Calculated properties

We ran PET-OMAD-S (machine-learned potential) on AsO$_{6}$ScSr$_{2}$ [P4/mmm] and found that its frequency of the lowest Γ-point optical mode (negative values denote imaginary frequencies) is -212.8 cm-1.